Calculated properties

Task: estimate the transition-state theory on ωB97M-V//r²SCAN+rVV10 result for the reaction O-H* + CoCp(CO)2 → O-Co(CO)2* + CpH (CoCp(CO)2 = dicarbonyl(cyclopentadienyl)cobalt) on a-HfO2 (6.7 OH/nm²) (1.19 nm² periodic slab, gas held at 10 Pa) (remark: r2SCAN+rVV10 missed its lab check on sticking probabilities; one patch of a glass that a learned potential made; other bonds change too; the saddle may be that of another motion; with estimated vibrations).
Answer: log10 of the net turnover frequency in s⁻¹ at 150 °C, neglecting competing reactions -14.7, log10 of the net turnover frequency in s⁻¹ at 250 °C, neglecting competing reactions -12.0, log10 of the net turnover frequency in s⁻¹ at 350 °C, neglecting competing reactions -10.2 and log10 of the net turnover frequency in s⁻¹ at 450 °C, neglecting competing reactions -8.9

Q: What does r²SCAN+rVV10 give for the reaction SiH3(NSi2H6) → SiH2(NSi2H6)* + H* at a full inhibitor layer of butanethiol (bound by BuSH → C4H9S* + ½ H2; 5.6 per nm²), less one molecule per cell, on bare (100) face of TiN (cell footprint 1.78 nm²) (remark: the reference layer relaxed to a lower form)?
A: The Bader atomic charge of the Ti atom taking part in the reaction, at the transition state is 1.88 e, the Bader atomic charge of the N atom taking part in the reaction, at the transition state is -1.69 e, the Bader atomic charge of the Si atom taking part in the reaction, at the transition state is 2.77 e and the Bader atomic charge of the H atom taking part in the reaction, at the transition state is -0.46 e.

Q: What does transition-state theory on optB88-vdW//r²SCAN+rVV10 give for bis(cyclopentadienyl)ruthenium adsorbed on α-cristobalite SiO2(101) surface with 4.9 NH2 groups per nm² (cell footprint 1.63 nm²) (remark: not checked against measurements; the slab has a lower form; the surface is metastable, as it has a lower form)?
A: The activation energy for molecular desorption from the Arrhenius equation at 250 °C is 0.80 eV, the lg(k_des/s⁻¹), molecular desorption, T = 150 °C is 6.8, the lg(k_des/s⁻¹), molecular desorption, T = 250 °C is 8.7, the lg(k_des/s⁻¹), molecular desorption, T = 350 °C is 9.9 and the lg(k_des/s⁻¹), molecular desorption, T = 450 °C is 10.8.

Task: estimate the r²SCAN+rVV10 result for tris(methylcyclopentadienyl)yttrium adsorbed on bare W(110) (1.13 nm² cell) (remark: crowded by its periodic images; the adsorbed molecule has a nearly broken bond).
Answer: μ_cell(after adsorption) − μ_cell(before adsorption), positive for the positive end outward 0.97 e Å, ΔΦ_ads -1.56 eV, zero-point vibrational energy correction to E_ads -0.16 eV and harmonic-limit adsorption entropy at 250 °C, 1 bar -234 J/(mol K)